When the (11-20) surface of LaYO3 [P3m1] (5.7 Å film) is calculated with HSE06@PBE, the calculated energy band gap is 3.9 eV.
Experiment gives bulk ZnS (zincblende, F-43m) a band gap of 3.66 eV (300 K, direct). We ran HSE06@PBE on the (110) surface of zinc-blende ZnS [F-43m] (9.5 Å film) and found that its calculated energy band gap is 3.6 eV.
We ran HSE06@PBE on Cs<sub>5</sub>RbAu<sub>2</sub>Ge<sub>8</sub> [Pm] and found that its calculated energy band gap is 1.3 eV.
We ran DFT (PBEsol) on HfZrSn2O8 [P-1] and found that its calculated energy band gap is 2.6 eV.
We ran revPBE+D3(BJ) on AgTe<sub>2</sub>Se [I4/mmm] and found that its calculated energy band gap is 0.0 eV.
When an atomically thin sheet of rhombohedral MoS<sub>2</sub> (4 ML) is calculated with HSE06 hybrid DFT, the calculated energy band gap is 1.5 eV.
When a (010) slab of TiMo (≈12-Å-thick layer, film plane {110} in the underlying cubic frame, outermost Ti exchanged for Ta) is calculated with r2SCAN meta-GGA, the calculated energy band gap is 0.0 eV.
We ran HSE06@PBE on MgZn<sub>3</sub>Ge<sub>4</sub>O<sub>12</sub> [C2] and found that its calculated energy band gap is 4.1 eV.
We ran PBE+D3(BJ) on an atomically thin sheet of CdSn<sub>5</sub>O<sub>6</sub> [Pm] (2 ML) and found that its calculated energy band gap is 0.6 eV.
When the (0001) surface plane of phenacite-type Ge<sub>3</sub>N<sub>4</sub> (4.6 Å thick) is calculated with SCAN, the calculated energy band gap is 0.6 eV.
Experimentally, bulk SiC (4H, P63mc) has a band gap of 3.26 eV (300 K). We ran DFT-LDA on the (10-10) surface plane of 4H-SiC (d<sub>slab</sub> = 10.7 Å, hydrogen termination) and found that its calculated energy band gap is 2.5 eV.
We ran r²SCAN+D4 on a sheet of AlCl3 [C2/m] (2 layers thick) and found that its calculated energy band gap is 6.1 eV.
When bulk InN (wurtzite, P63mc) is measured, the band gap is 0.67 eV (300 K). We ran r2SCAN meta-GGA on the (10-10) surface plane of w-InN (9.2 Å thick) and found that its calculated energy band gap is 0.5 eV.
When a (010) film of PtNiGe2 (about 11 Å thick (on the ordered crystal's own axes)) is calculated with DFT (PBEsol), the calculated energy band gap is 0.0 eV.
When AgAl [R-3m] is calculated with r2SCAN meta-GGA, the calculated energy band gap is 0.0 eV.
When SrMg<sub>2</sub>Ag [P4/mmm] is calculated with DFT (PBEsol), the calculated energy band gap is 0.0 eV.